Computed values

Crystal, Space group, System, Functional, Remark, Result
(0001) face of ruthenium with 25% of its hcp hollows filled by oxygen in a 2×2 superstructure, -, "Ru atom (in C5H5Ru; bonded to 5 C, and to O and Ru of the surface) of the adsorbed product of the step RuCp2 → Ru(C5H5)* + C5H5*, surface concentration Γ = 0.99 nm⁻²", PBEsol ΔSCF on r²SCAN+rVV10 geometries, "its lab check passed, but had no case like this; the product may have lower forms; less sure for a transition metal in a compound", "binding energy of the Ru 3d5/2 photoemission line (zero at the Fermi level, calibrated using one measured line) 279.68 eV; ΔE_B(Ru 3d5/2) relative to the substrate line -0.31 eV"
"anatase TiO₂:Gd (2 Gd replacing Ti, 1 O vacancy, 16-formula-unit cell)", -, "most favorable arrangement found, P1 symmetry, no external stress, a ≤ b in the ideal anatase frame", DFT (PBEsol), not checked against measurements; the anatase cell is probably only metastable; includes local shifts around the defects, mean polar displacement Δ_Ti along a 0.010 Å; mean polar off-centring of titanium along the b axis 0.010 Å; c component of the average Ti polar displacement 0.037 Å
OH-terminated amorphous InGaZnO₄ (6.9 OH nm⁻²), -, "C atom (bonded to H and 2 C) of intact adsorbed hexafluoroacetylacetone (enol), surface concentration Γ = 0.86 nm⁻²", r²SCAN+rVV10, "one small patch, and a learned potential made the glass; the surface is metastable, as it has a lower form; at best metastable, as a reacted form is lower; a bond of the surface opens", C–H bond length 1.08 Å; shortest C-C bond distance 1.33 Å; max. C-C bond distance 1.50 Å; height above the topmost non-hydrogen atom of the adsorbate-free surface 1.4 Å
"stack of α-In2Se3 (fourfold side down), α-In2Se3 (fourfold side down) and α-In2Se3 (fourfold side up) (bottom to top) in AbBcA BaAcB AcBbA stacking", -, "site letters run upward through the stack, cations lowercase and anions uppercase", HSE06-D3(BJ) on r²SCAN+rVV10 geometries, not checked against measurements, ΔV (top vacuum − bottom vacuum) -1363.7 mV; out-of-plane 2D polarisation (positive upwards) -12.074 pC/m
polar Pca2₁ HfO₂ containing Ni on 6.25% of cation sites together with compensating O-site vacancies on 3.12% of O sites, -, "zero stress, single Hf₃₀Ni₂O₆₂ SQS cell, homogeneous polarization switching with polar and spacer layers interchanged", r²SCAN+rVV10, not checked against measurements, "total energy change on polarization reversal with the dopant configuration frozen 35.1 meV per formula unit; ½ΔP on switching, c-axis component 46.2 μC cm⁻²"
"bare AlN(10-10) following chlorine adsorption, 2.2 × 10¹⁴ cm⁻² Cl added", -, "reaction HCl(g) → Cl(surface) + 1/2 H2(g), 0.93 nm² surface cell", HSE06//r²SCAN+rVV10, not checked against measurements, mean reaction energy between zero coverage and this coverage -0.65 eV
gas-phase reaction InH2(OMe) → InH + MeOH, -, -, transition-state theory on ωB97M(2)//PBE0-D3(BJ), not checked against measurements, log10 k∞ (s⁻¹) at 200 °C -7.0; log10 k∞ (s⁻¹) at 300 °C -3.4; log10 k∞ (s⁻¹) at 400 °C -0.9
Si₃₀C₁₀O₅₅H₃₀ supercell representing OSG (SiCOH) with 1 terminal methyl per 3 Si, -, "reaction Si-O + H2O → Si-OH + H-O of one molecule with one Si-O bond, one bond chosen for a low TS, 1.64 Å long, coordination 3 O + 1 C at the attacked Si and 2 Si at the leaving O, angle at that O 124°", transition-state theory on r²SCAN+rVV10, not checked against measurements; the glass is a bond-switching model; may be several orders of magnitude too high; no tunnelling or back reaction, "log10 of the first-order rate constant in s⁻¹ at 25 °C for a molecule adjacent to the bond -5.3; log10 of the reaction rate per bond in s⁻¹ at 25 °C, in equilibrium with the gas at 1 bar -5.4"
"Mo(110), with half a layer of O in threefold hollows (2×1)", -, "surface Mo atom (bonded to 2 O and 10 Mo, and to N of the adsorbate; 1.1 Å below the adsorbate-free surface's top heavy atom) beside intact adsorbed Zr(NMe2)4, coverage 0.89 per nm²", r²SCAN on r²SCAN+rVV10 geometries, "partly dissociated, with a bond stretched by over 18%", initial-state Bader charge of Mo (no core hole) 0.63 e; q_Bader(Mo) with the core hole (hole charge included) 0.17 e
Ti₂AlN, No. 194, Ru incorporated on the N sublattice, r2SCAN meta-GGA, -, Ru Bader charge -2.46 e; local magnetic moment on Ru 0.0 μ_B; defect relaxation volume 22.7 Å3; shortest ruthenium-titanium distance 2.16 Å; shortest ruthenium-aluminum distance 2.69 Å
reaction Ti(Cp)* + H* → Ti* + CpH* on Al-terminated γ-TiAl(110), -, -, harmonic transition-state theory on r²SCAN+rVV10//rev-vdW-DF2, "the same calculation in rev-vdW-DF2 missed its lab check on barriers; the energy of spin polarization is rev-vdW-DF2's; only an estimate, as no saddle converged; the slab's lower magnetic state isn't used", "log10 of the forward rate coefficient in s⁻¹ per surface site at 200 °C, for unit coverages of the reactants -21.4; log10 of the forward rate coefficient in s⁻¹ per surface site at 300 °C, for unit coverages of the reactants -15.3; log10 of the forward rate coefficient in s⁻¹ per surface site at 400 °C, for unit coverages of the reactants -11.0; log10(k_rev/s⁻¹) at 300 °C, per site at unit coverages 11.4"
HfO₂:Ba (3.12 cat%) in the monoclinic P21/c phase with compensating V_O on 1.56% of sites, -, "+1% biaxial strain relative to the polar phase's (001) plane, lowest-energy orientation for this phase, one Hf₃₁BaO₆₃ SQS cell", HSE06 on r²SCAN+rVV10 geometries, not checked against measurements, "E_HOMO − E_HOMO(polar Pca2_1 film), anion-aligned -0.01 eV; ΔE_C relative to the polar Pca21 film (aligned at the anions) 0.17 eV"
transition state for diffusion of H into the Si-terminated tetragonal WSi2(112) surface, -, "between the most stable adsorbed and absorbed (≤ 2.15 Å deep) states of H, at 1.2 atoms/nm²", rev-vdW-DF2, -, max. host atom displacement 0.46 Å; E_strain(host) 0.71 eV
bare W(110), -, "MoCl5 adsorbed on a full inhibitor layer of butanoic acid (bound by nPrCOOH → C4H7O* + O* + ½ H2; 4.0 per nm²), less one molecule per cell,, 1.48 nm² cell", optB88-vdW//r²SCAN+rVV10, not checked against measurements, molecular adsorption energy (negative if bound) -2.84 eV
Ag in place of one Ta atom 4.0 Å below the Al-terminated Al3Ta(110) surface, -, -, BEEF-vdW on rescaled rev-vdW-DF2 geometries, the same calculation in rev-vdW-DF2 missed its lab check on pure metals, Ag-for-Ta substitution energy vs. solid silver and tantalum 1.78 eV
alpha-Al₂O₃, -, "complex formed by H at an interstitial site and F incorporated on the O sublattice, most stable configuration of each charge state", r2SCAN meta-GGA, not checked against measurements, "(0/2-) transition level above the valence band 6.96 eV; pressure coefficient of ε(0/-2) − E_V 29 meV/GPa; d(E_C − E_T)/dp, 0/-2 level 21 meV/GPa"